First-principles data

* MgHg4S4Se (R3m, no. 160): DFT (PBEsol) volume 25.5 Å³ per atom